DFT results

HSE12s run on Ir2 Ni1 (P-3m1, No. 164), -1.5% biaxial strain in the (11-20) plane finished: D(E) averaged from about 0.2 eV below to about 0.2 eV above EF = 0.653 states/eV per atom, avg. Fermi velocity vF = 6.732 10⁵ m/s, E_strained − E_unstrained = 13.49 meV atom⁻¹, average in-plane stress (tensile positive) = -11.54 GPa
PBEsol run on Co3N (P6322), -1.6% biaxial strain in the (10-10) plane finished: V/N = 9.1 Å3/atom
r2SCAN run on Cu1 Hf2 In1 O6 (R3, No. 146) finished: E_form = -2.75 eV per atom
MACE-MPA-0 (machine-learned potential) run on Co1 Cu2 Se4 Si1 (Pmn2_1, No. 31) (remark: not the ground state) finished: arithmetic mean of the Voigt and Reuss shear moduli = 22.16 GPa, modulus of elasticity (Hill average) = 59.42 GPa, VRH Poisson's ratio = 0.341, longitudinal wave speed cL in a polycrystal = 4.199 km/s, transverse sound velocity vt of the polycrystalline aggregate = 2.065 km/s, Debye characteristic temperature from elastic data = 249.6 K
WC run on CrPt5 (P4/mmm), +1% biaxial strain in the (001) plane, other dimensions held (remark: doubtful) finished: net magnetization = 0.10 μ_B/atom
r2SCAN run on Fe2 Ge1 Mn4 Si1 (P-4m2, No. 115), -3.6% biaxial strain in the (001) plane, other dimensions held (remark: doubtful) finished: net magnetization = 0.50 μ_B/atom
BEEF-vdW run on Co4PtFe (Pmm2) finished: computed bandgap = 0.00 eV
PBEsol+DMFT run on La1 Mn1 P2 Ru1 (F222, No. 22) finished: maximum PM-phase persistent d-shell moment = 0.387 μ_B, max. d-shell μ_inst = 1.940 μ_B, quasi-particle mass in units of the bare band mass = 1.245
HSE06 run on Ag1 K5 O2 Po1 (P4/mmm, No. 123) finished: computed minimum direct energy gap = 2.507 eV, hole effective mass (harmonic mean over directions) = 1.046 m_0, arithmetic mean of the Voigt and Reuss shear moduli = 10.27 GPa, modulus of elasticity (Hill average) = 26.71 GPa, C11 = 39.72 GPa, C12 = 8.99 GPa
PBEsol run on BaCaMnO4 (I4mm), +1% uniaxial strain along [001] finished: net magnetization = 0.00 μ_B/atom
PBEsol+D3(BJ) run on C8H8N2O2 (C2/c, No. 15), at 4.5 GPa (remark: doubtful) finished: hole effective mass (harmonic mean over directions) = 2.233 m_0
HISS run on Cr2SnC (R3m) finished: D(E) averaged from about 0.2 eV below to about 0.2 eV above EF = 0.243 states/eV per atom, spin polarization near EF = 60.88 %, maximum spin magnetic moment on a single atom = 3.316 μ_B
HSE06+D3(BJ) run on C18H16S2 (P2_1/c, No. 14), at 3 GPa (remark: doubtful: the cell isn't fully relaxed) finished: conduction-band effective mass = 2.26 m_0
PBEsol run on Ti4Ge2SnPb (P2/m) finished: E_form = -0.31 eV per atom
r2SCAN run on C5 Ge7 Pb4 (Pm, No. 6) finished: computed bandgap = 0.00 eV
PBEsol run on YAlGeO5 (Pbam), +3.38% shear strain between [100] and [001] finished: E_strained − E_unstrained = 4.028 meV atom⁻¹, tangential stress = 3.605 GPa
LAK run on Al7 As4 Sb3 (R3, No. 146) finished: hole effective mass (harmonic mean over directions) = 0.265 m_0
BEEF-vdW run on Al2 C1 Cr4 Si1 (P-6m2, No. 187), at 6 GPa finished: net magnetization = 0.04 μ_B/atom
r2SCAN run on Sc3Pt2Ga (Immm), +0.5% biaxial strain in the (010) plane finished: unit-cell parameter a = 3.571 angstrom, length of lattice vector b = 4.299 angstrom, c-axis length = 14.75 angstrom, D_calc = 8.723 g cm⁻³, mean nearest-neighbour distance = 2.730 angstrom, min. Ga–1NN distance = 2.794 angstrom
r2SCAN run on Fe3Pd3Mn2 (Pmmm), -0.8% biaxial strain in the (001) plane (remark: not the ground state) finished: unit-cell parameter a = 3.480 angstrom, length of lattice vector b = 3.909 angstrom, c-axis length = 8.224 angstrom, D_calc = 8.856 g cm⁻³, mean nearest-neighbour distance = 2.617 angstrom, min. Fe–1NN distance = 2.617 angstrom
HSE06 run on Cr1 Sn2 (P6_222, No. 180), +1.5% biaxial strain in the (0001) plane, other dimensions held finished: net magnetization = 1.21 μ_B/atom
HSE12s run on Cs2CdPH (P21/m) finished: computed minimum direct energy gap = 2.252 eV, median photon energy hν for optical transitions = 4.565 eV
rSCAN run on NaAlSiSe4 (I-4), on the lattice of NaAlSiS4 finished: computed minimum direct energy gap = 3.472 eV
MACE-MPA-0 (machine-learned potential) run on Al1 Lu1 Se1 Te3 Zn1 (P1, No. 1) (remark: without LO-TO splitting) finished: highest Γ-point phonon frequency = 300 cm-1
HSE06 run on Mg2Zn4Se5Te (Cm), +1% biaxial strain in the (100) plane finished: computed bandgap = 2.04 eV
HSE06 run on rutile WO2 (P42/mnm), +1% biaxial strain in the (100) plane (remark: doubtful: the run may have ended in a false, metastable or unconverged electronic or spin state) finished: D(E) averaged from about 0.2 eV below to about 0.2 eV above EF = 0.168 states/eV per atom
PBEsol run on Br2 Cu2 I2 Zn1 (P1, No. 1) finished: transverse sound velocity vt of the polycrystalline aggregate = 1.518 km/s, Debye characteristic temperature from elastic data = 167.7 K
mBEEF run on Fe1 Pd5 Sb1 (P4/mmm, No. 123) finished: net magnetization = 0.00 μ_B/atom
r²SCAN+D3(BJ) run on C16H28N2S2Zn (C2, No. 5) finished: E_form = -0.17 eV per atom
LDA run on PdPbBr6 (R-3m) (remark: doubtful: it includes the strain energy of another functional's geometry) finished: E_form = -0.75 eV per atom
r²SCAN+rVV10 run on Br6 Ge2 Sn1 (C2/m, No. 12) finished: mean distance between the tin site and the 6 closest atoms = 2.976 angstrom
PBEsol run on Ag3 Co1 Ni12 (P4/mmm, No. 123) finished: C13 = 166.5 GPa, C33 = 265.6 GPa, C44 = 116.4 GPa, maximum spin magnetic moment on a single atom = 1.819 μ_B, VRH Poisson's ratio = 0.317, longitudinal wave speed cL in a polycrystal = 5.641 km/s